Compound; Symmetry; System; Theory; Remark; Result; experiment
Co3PtN; P63/mmc; -; r2SCAN; -; bulk modulus 213 GPa; -
tetragonal Ge2SmTc2; I4/mmm, No. 139; -; r2SCAN; 4f moments left out; net moment 0.50 μB/atom; -
orthorhombic GeHfSi; Cmcm, No. 63; -; r2SCAN; -; volume 17.0 Å³/atom; -
(201)-oriented tetragonal Ba3O12Sc2Te2 surface; P42/mcm, No. 132; -; r2SCAN; -; surface energy 1.24 J/m2; -
(116)-oriented tetragonal Ni2Si2Ti surface; I4/mmm, No. 139; -; r2SCAN; -; surface energy 1.91 J/m2; -
UO2(SO4); C2/c; -; r2SCAN+rVV10; -; energy of formation -2.34 eV/atom; UO2(SO4) (β, P21/c): formation enthalpy = -1845.1 kJ/mol (298.15 K, solution calorimetry)
(105)-oriented tetragonal Ba4InO12Ta2Tl surface; I41/a, No. 88; -; r2SCAN; -; surface energy 1.29 J/m2; -
rhombohedral Co4Fe3Mn; R-3m, No. 166; -; r2SCAN; -; "spin polarisation of the current, negative for the minority spin 75 %; lowest plasma frequency of any direction 5.87 eV; highest plasma frequency of any direction 5.94 eV; resistivity times mean free path 9.5 10⁻¹⁶ Ω m²; resistivity times mean free path, along the best axis 9.4 10⁻¹⁶ Ω m²; resistivity times mean free path, along the worst axis 9.5 10⁻¹⁶ Ω m²"; -
(102)-oriented orthorhombic B7BeLa2 surface; Pmc21, No. 26; -; r2SCAN; -; surface energy 1.81 J/m2; -
Ba2ZrTiS6; P21/c; -; r2SCAN+rVV10; -; volume 23.4 Å³/atom; -
orthorhombic ordered Cu2Cd0.5Zn0.5GeO4; Pbcm, No. 57; -; r2SCAN; -; volume 11.7 Å³/atom; -
tetragonal Ge2LaSc2Th; P4/mmm, No. 123; -; r2SCAN; -; net moment 0.39 μB/atom; -
rhombohedral HfO3Zn; R-3c, No. 167; compare: mixture; PBEsol against the same mixture relaxed again; -; energy in PBEsol above the mixture of its competing phases 91 meV per atom; -
orthorhombic O4Tl2U; Cmce, No. 64; -; r2SCAN; -; volume 19.0 Å³/atom; -
RhNbO4; P-421m; -; r2SCAN; -; theoretical band gap 1.45 eV; -
Mn2HfO6; P-31m; -; r2SCAN; -; net moment 0.00 μB/atom; -